r2SCAN gives the (11-20) facet of Hf2NiAl3 intermetallic in P63/mmc, #194 a surface energy σ of 1.94 J m-2.